Calculated properties

RPBE//r2SCAN+rVV10 predicts that the etch step (*O)SiF3 + HCl(g) → *OH + SiClF3(g) (HCl breaking the last Si-O back bond; once the site has reacted with 3 HF) on bare α-quartz SiO2(0001), closed by siloxane bridges (1.44 nm² cell) (remark: r2SCAN+rVV10 missed its lab check on barriers) has an activation energy from the adsorbed state of 1.45 eV, a ΔETS vs. isolated reactants of 1.51 eV, a reverse activation energy relative to the adsorbed products of 1.46 eV and a max(E_later − E_earlier) over all pairs of states on the reaction pathway, desorption included of 1.51 eV.